Ir4YNa2Si4 (I4/mmm, tetragonal) was studied in r2SCAN, where its bulk modulus equals 92 GPa.
CdAg2SiSeS3 (Cm, monoclinic) was studied in HSE06, where its net magnetization equals 0.00 Bohr magnetons per atom.
HfP2S7 (P6222, hexagonal) was studied in HSE06, where its volume equals 70.1 Å^3/atom.
Tb4As2Se3 (Cm, monoclinic) was studied in r2SCAN+rVV10, where its E_f equals -2.02 eV atom⁻¹.
The neutral Vac_{S} defect in GaCaLiAsS (R-3m, rhombohedral) (under sulfur-rich conditions) was studied in r2SCAN, where its energy of formation equals 5.27 eV.
Within r2SCAN, SnPt4 (P4/m, tetragonal) is found to have a shear modulus of 55 GPa and a modulus of elasticity of 152 GPa.
Within HSE06, Zn8N3H8O2F11 (P1, triclinic) is found to have an E_f of -1.61 eV atom⁻¹.
Rh2ReMoTi2C3 (R3m, rhombohedral) was studied in r2SCAN, where its volume equals 11.6 Å^3/atom.
Within r2SCAN, the neutral Vac_{O} defect in Hf3SnO18As4 (Cm, monoclinic) (under oxygen-rich conditions) is found to have an energy of formation of 2.19 eV.
Within r2SCAN, the (001) face of Hf2GdRb3O4N2 (C2/m, monoclinic) is found to have a surface energy γ of 0.51 J m-2.
Mg4Be3ZnH16 (Pm) was studied in HSEsol, where its E_f equals -0.14 eV atom⁻¹.
The (21-30) surface of Hf3TaWSi3N (P6322) was studied in r2SCAN, where its work function Φ equals 4.52 eV.
Within r2SCAN, Cu4Ge (I4/m) is found to have a shear modulus of 48 GPa and a modulus of elasticity of 130 GPa.
Within DD-r2SCANH with spin-orbit coupling, Ba3SiTeSe4 (I4/mcm, tetragonal) is found to have an offset of the lowest direct gap above the band gap computed with DD-r²SCANH of 0.00 eV.
Within a learned potential, Al3BC (P63/mmc, hexagonal) (pair: Al B) is found to have a lowest two-atom swap energy from a machine-learned potential (MLIP-relaxed cells, no DFT relaxation) of 5.41 eV and a ΔE of the lowest-energy other atomic arrangement vs. the reference crystal by machine-learning force field (minimal cells, or any cell if clearly more stable than the reference, MLFF-relaxed and not DFT-relaxed) of 238 meV atom⁻¹.
Within r2SCAN+rVV10, AgYTe2 (P-421m, tetragonal) is found to have an E_f of -1.08 eV atom⁻¹.